Calculated properties

Crystal & Space group & System & Method & Remark & Result \\
\hline
tetragonal HfO2:Ba,Nb (P42/nmc, 6.25% Ba and 12.5% Nb relative to all cations) & - & stress-free, one quasi-random Hf26Nb4Ba2O64 cell & r2SCAN+rVV10 & this method missed its lab check; the tetragonal cell is distorted, and is tetragonal only on average; the cell is held, and may deform if free & orientationally averaged static dielectric constant, clamped cell 29.7; smallest principal component of the clamped static dielectric tensor 18.2; intermediate principal static κ at fixed strain 32.7; ε_max^S (static, largest principal value) 38.2 \\
the aqueous cleavage of the In-P bond of In(OH)2(H2O)-PH2 (a cluster model of InP) by water & - & 4 further explicit waters, in pure water, hydrolysis & r2SCAN-D4/SMD//B3LYP-D4 & this method missed its lab check; the metal has fewer neighbors than in many solids, so may react far more easily than its film; the metal may hold too few waters; ωB97M-V's barriers on metals are below measured ones & activation free energy at 25 °C (largest rise from the reactants or any earlier minimum) 84.0 kJ/mol; log10 of the pseudo-first-order Eyring rate constant per bond in s⁻¹ at 25 °C in pure water -1.9 \\
In2O3 in the amorphous state & - & O atom (bonded to 3 In; 3.49 Å from the defect) at interstitial H (charge -1; as H on metal; nearest metals In at 1.9 Å, In at 2.8 Å, In at 2.8 Å, In at 3.1 Å and In at 3.5 Å) & r²SCAN & not checked against measurements; a learned potential made the glass; usually not the lowest form at this charge; without the cell's charged background, about 0.2 eV higher per unit of positive charge; with the core hole its sign may differ & O 1s BE shift (initial state only) vs. mean O BE of the defect-free film 0.19 eV; O 1s binding energy shift in the initial-state approximation, relative to the same atom without the defect -0.04 eV \\
tetragonal perovskite PbTiO3 & - & point defect Ir_Ti & r2SCAN with HSE06 band edges & spin-orbit coupling matters here, and is left out; less sure for a partly filled d or f shell; a charge may not be stable; a lower state may be missing; the host's gap is unsure & transition level ε(3-/1-) measured from the VBM 2.82 eV; transition level ε(3-/1-) measured down from the CBM 0.24 eV \\
gaseous Mo(C2H4)(CO) & - & name: carbonyl(ethylene)molybdenum & binary-encounter-Bethe (BEB) theory on Hartree-Fock orbitals with an ωB97M-V threshold & not checked against measurements; a ground state's spin is unsure & Maxwellian electron-impact ionization rate coefficient at Te = 2 eV 1.3e-15 m³/s \\
adsorbate-free Ag(111) surface & - & ordered monolayer of the alcohol C12H26O (R-OH → RO* + ½ H2, R = dodecyl) & r2SCAN+rVV10 on rev-vdW-DF2 geometries & this kind of calculation missed its lab check & SAM packing density with the lowest energy per adsorbate (3.97 vs 4.63 vs 5.56) 4.63 molecules/nm² \\
a-In-Zn-O (cation ratio In:Zn = 5:1) & - & O atom (bonded to 3 In and 1 Zn; 3.66 Å from the defect) at an O vacancy (charge +2; the missing O was bonded to 2 In and 2 Zn; nearest metals Zn at 2.3 Å, In at 2.4 Å, In at 2.4 Å, Zn at 2.7 Å and In at 3.8 Å) & r²SCAN & not checked against measurements; a learned potential made the glass; without the cell's charged background, about 0.2 eV higher per unit of positive charge; with the core hole its sign may differ & O 1s BE shift (initial state only) vs. mean O BE of the defect-free film 0.12 eV; O 1s binding energy shift in the initial-state approximation, relative to the same atom without the defect 0.09 eV \\
a-In-Ga-O (cation ratio In:Ga = 1:1) & - & O atom (neighbours Ga at 1.87 Å (which has 4 O), Ga at 1.99 Å (5 O), In at 2.06 Å (4 O); 3.91 Å from the defect) at an O vacancy (charge 0; the missing O was bonded to 3 Ga; nearest metals Ga at 1.4 Å, Ga at 1.9 Å, Ga at 2.3 Å, In at 3.4 Å and Ga at 3.7 Å) & r2SCAN ΔSCF & not checked against measurements; a learned potential made the glass & ΔEB(O 1s) with respect to the pristine-film O average -0.26 eV \\
dissociation of adsorbed SiClN(C(CH3)(NCH(CH3)2))(CH(CH3)2) into adsorbed iPr-amd and adsorbed SiCl on the Ni/Si-terminated NiSi(010) surface (axes b < a < c) & - & iPr-amd: N,N'-diisopropylacetamidinate & optB88-vdW//rev-vdW-DF2 & not checked against measurements & reaction energy with each species adsorbed separately -0.70 eV \\
alpha-quartz SiO2 & P3221 & Li_i-C_O complex, charge 0, spin 1/2, about C1 symmetry, nucleus: Si with 3 O at 1.60 to 1.66 Å and 1 C at 1.86 Å, part of the defect, 1.86 Å from the atom with the most spin & HSE06 & the isotropic part lacks core polarization & smallest-magnitude principal value of the ²⁹Si hyperfine tensor 40.0 MHz; ²⁹Si principal hyperfine coupling constant (intermediate in magnitude) 42.8 MHz; largest-magnitude principal component of A(²⁹Si) 44.6 MHz \\
Au/Pd(100) (single adatom) & - & - & transition-state theory on r2SCAN+rVV10 with PBEsol's prefactor & this method missed its lab check on barriers; the slab's magnetism may be an artefact & single-path hopping rate in the most favourable direction at 25 °C 13 s⁻¹; single-path hopping rate in the most favourable direction at 100 °C 2300 s⁻¹; single-path hopping rate in the most favourable direction at 250 °C 860000 s⁻¹; single-path hopping rate in the most favourable direction at 400 °C 2.3e+07 s⁻¹ \\
Zn in place of one Ti atom 1.1 Å below the Si/Ti-terminated Ti5Si3(0001) surface & - & Zn relaxes off the site & rev-vdW-DF2 & this method missed its lab check on pure metals & formation energy of substitutional Zn on the Ti site (referenced to the elemental solids) 1.67 eV; E_segr from a like site at 3.8 Å depth to this site (negative if exothermic) 0.10 eV \\
an O vacancy near the interface of amorphous SiO2 on monolayer MoS2 & - & 4.1 Å into the amorphous SiO2 from interface 1, at a site bonded to 2 Si & HSE06+D3(BJ) & one site in one model; a metastable level; includes a wider rearrangement of the stack; this method missed its lab check; includes rebonding & mass-weighted structural difference between the equilibrium geometries in charge states +2 and +1 11.9 amu^½ Å \\
tetragonal SrTiO3(001) with a SrO top layer, initially bare, after 9.9 HF per nm² are adsorbed & - & 1.21 nm² cell & r2SCAN+rVV10 & a rebuilt layer, which a real surface needn't reach & q_Sr from Bader analysis before modification, averaged over surface Sr that will bond to 3 added F 1.61 e; average Bader charge on surface Sr atoms with 3 added F, after surface modification 1.69 e; starting mean length of the surviving Sr–O back bonds at surface Sr to which 3 added F will be bonded 2.667 angstrom; mean Sr–O back-bond length after modification, intact back bonds of surface Sr bonded to 3 added F 2.796 angstrom \\
HfZrO4 & Pc & Al on Hf's site next to Ti on Hf's site, polar orthorhombic phase, Hf and Zr in alternate (001) planes, charge 0, spin 1/2, about C1 symmetry, nucleus: Zr with 7 O at 2.01 to 2.28 Å, 2.25 Å from the atom with the most spin & PBEsol on HSE06 geometries & a lower, rearranged state exists; the isotropic part lacks core polarization & axial hyperfine parameter b of ⁹¹Zr (defined by A∥ = a + 2b) -0.53 MHz \\
W & - & diffusion of tungsten-site gallium via tungsten vacancies, path: the lowest for long-range travel & PBEsol & - & migration energy barrier 2.02 eV \\